Simulation summary

MACE-MPA-0 (machine-learned potential) predicts that the ordered Sn₀.₅Ge₀.₅O₂(100) surface (Pmn2₁) (9.3 Å film) has a surface formation energy of 1.5 J/m².

DFT (PBEsol) predicts that the Ti₄Al₂CN(101̄0) surface (P3̄m1) (5.3 Å film) has an electronic density of states near the Fermi level (within about 0.2 eV) of 0.812 states/eV per atom.

r2SCAN+D3(BJ) predicts that InS (P6₃/mmc) has a length of lattice vector a of 3.872 Å, a lattice parameter c of 16.32 Å, a theoretical density of 4.604 g cm⁻³, a mean nearest-neighbour distance of 2.520 Å and a mean interlayer spacing ⟨d⟩ of 8.162 Å. In experiments on InS (orthorhombic, Pnnm), the density is 5.2 g/cm³ (298 K).

DFT (PBEsol) predicts that Cd₄SeSTe₂ (Pm) has an energy of mixing ΔE_mix (reference states: Cd₂SeTe and Cd₂STe, both in space group P3m1) of -0.197 meV per atom.